1. Ga$_2$O$_3$ (amorphous), O atom (of those within 4 Å) whose 1s level changes most at interstitial H (charge -1): r2SCAN (remark: such values missed their lab check; a learned potential made the glass; some sites aren't minima in HSE06; some sites include a lasting rearrangement of the glass; most sites probably have a lower form) size of the quadrupole coupling C_Q of ¹⁷O (mean over 33 sites) 4.69 MHz, size of the quadrupole coupling C_Q of ¹⁷O (lowest of 33 sites) 2.13 MHz, size of the quadrupole coupling C_Q of ¹⁷O (highest of 33 sites) 6.43 MHz, scatter (1σ) of the size of the quadrupole coupling C_Q of ¹⁷O (over 33 sites) 1.06 MHz